Computed values

We ran transition-state theory on optB88-vdW//r²SCAN+rVV10 (no better than guessing on published processes) on the initial uptake of tricarbonyl(1,3-cyclohexadiene)ruthenium with no inhibitor on OH-terminated amorphous MoO3 (4.1 groups/nm², a model for natively oxidized Mo) relative to OH-terminated amorphous SiO2 (4.1 groups/nm²) (precursor pressure of 10 Pa) (remark: r2SCAN+rVV10 missed its lab check on sticking probabilities; first steps on ideal surfaces, not a film's selectivity; one patch of a glass that a learned potential made; the limits are for a further step that takes 1 s or no time; the slab has a lower form; this approach missed its lab check on selectivity; uptake on SiO2 may be too low; uptake on oxidised Mo is rough) and found that its lower bound on log₁₀(r_Mo,ox/r_SiO2) for oxidized Mo at 150 °C is -1.5, its lower bound on log₁₀(r_Mo,ox/r_SiO2) for oxidized Mo at 250 °C is -1.3, its lower bound on log₁₀(r_Mo,ox/r_SiO2) for oxidized Mo at 350 °C is -1.1, its upper limit of the base-10 logarithm of the uptake rate on oxidised molybdenum relative to SiO2 at 150 °C is 6.9, its upper limit of the base-10 logarithm of the uptake rate on oxidised molybdenum relative to SiO2 at 250 °C is 7.2 and its upper limit of the base-10 logarithm of the uptake rate on oxidised molybdenum relative to SiO2 at 350 °C is 5.8.